| formula | space group | case | functional | result |
|---|---|---|---|---|
| SnPtSSe<sub>3</sub> | Pm | isolated sheet, thickness of 2 layers | vdW-DF-cx | calculated E<sub>g</sub>^dir 1.083 eV |
| AuGaTe<sub>2</sub> | Cm | - | GGA-PBE | DOS near E<sub>F</sub> (about ±0.4 eV) 0.274 states/eV per atom |
| ThPd<sub>2</sub>H<sub>2</sub> | P6/mmm | (11-20) surface plane, t<sub>film</sub> = 4.6 Å | GGA-PBEsol | work function φ 4.51 eV |
| RhPd<sub>2</sub> | P-3m1 | neutral Rh antisite on the Pd site, supercell of 27 atoms, under palladium-rich conditions | r²SCAN | formation enthalpy -0.10 eV |
| CoNi2Cu | P4mm | (110) surface, 3.5 Å film | GGA-PBE | DOS near E<sub>F</sub> (about ±0.2 eV) 1.483 states/eV per atom; spin polarisation near the Fermi level -77.08 %; maximum atom-resolved spin moment 1.880 μ_B |
| Cd<sub>2</sub>HgCl<sub>6</sub> | - | isolated sheet | GGA-PBE | ionisation energy 7.74 eV |
| Cd<sub>5</sub>S<sub>3</sub>Se<sub>2</sub> | R3m | (11-20) surface plane, t<sub>film</sub> = 6.3 Å | GGA-PBEsol | surface energy 0.41 J m⁻² |
| MgSnSb2 | R3m | neutral Mg vacancy, 28-atom cell | GGA-PBEsol | average outward relaxation of the first-neighbor shell around the defect -0.552 Å; maximum host-atom displacement 0.669 Å |